Calculated properties

[r²SCAN shifted to the HSE06 gap] LiSrBO₃ (P2₁/c): refractive index n (λ → ∞) = 1.65, ε_inf = 2.73, refractive index at a wavelength of 589 nm = 1.67, optical birefringence (λ → ∞) = 0.053, birefringence Δn at 589 nm = 0.056, V-number = 65